DFT results

We ran rev-vdW-DF2 on Ru(acac)3 adsorbed on Ru(0001) precovered with 0.6 acac per nm² (1.59 nm² cell, acac: acetylacetonate) and found that its shortest bond from adsorbate Ru to surface Ru is 3.11 angstrom, its shortest C–Ru bond length between adsorbate and surface is 2.16 angstrom, its shortest O–Ru bond length between adsorbate and surface is 2.02 angstrom, its d_max(C-C) within the adsorbate is 1.52 angstrom, its max. Ru-O bond length (adsorbate) is 2.10 angstrom and its max. C-O bond length (adsorbate) is 1.42 angstrom.

We ran HSE06 on r2SCAN geometries on a Zn atom (bonded to 4 O; 3.17 Å from the defect) at an O vacancy holding one H (charge +1; as H on metal; the missing O was bonded to 3 Ga; nearest metals Ga at 1.7 Å, Ga at 1.8 Å, Ga at 2.2 Å, Ga at 3.5 Å and Ga at 3.5 Å) in amorphous Ga-Zn-O with Ga:Zn = 5:1 (remark: such values missed their lab check; a learned potential made the glass) and found that its C_Q(⁶⁷Zn) is 44.2 MHz.

We ran PBE0-D3(BJ) on the gas-phase reaction HfF4(PMe3) → HfF4 + PMe3 and found that its d_reactant(Hf-P), leaving ligand is 2.837 angstrom, its total Mayer-Wiberg bond order to the leaving ligand is 0.38, its compliance-based force constant of the bond that breaks is 67 N/m, its net Bader charge on the leaving group in the reactant is 0.15 e and its unrelaxed electronic dissociation energy is 128 kJ mol⁻¹.

When monoclinic (P21/c) Hf0.5Zr0.5O2 with Ca on 6.25% of the cation sites and Nb on 12.5% of the cation sites (stress-free, one quasi-random Hf13Zr13Nb4Ca2O64 cell) is calculated with r2SCAN+rVV10 (remark: not checked against measurements), the average high-frequency dielectric constant ε∞ is 4.87.